Simulation summary

1. potassium copper niobium sulfide K<sub>3</sub>Cu<sub>3</sub>Nb<sub>2</sub>S<sub>8</sub> in #15: r2SCAN+rVV10 electron band mass 4.20 m_e
2. Sc4Ni3Al16 in P4/mmm: DFT (r2SCAN) ⟨V<sub>Bader</sub>⟩(Sc) 11.7 Å3, ⟨V<sub>Bader</sub>⟩(Ni) 28.2 Å3, ⟨V<sub>Bader</sub>⟩(Al) 15.2 Å3